- RbKCO₃ (space group C2/c, monoclinic): r2SCAN shifted to the HSE06 gap principal index of refraction at λ = 589 nm with vibration direction 23° from c 1.48, n (E ∥ b, λ = 589 nm) 1.60, refractive index at 589 nm in a direction 16° from the a axis 1.60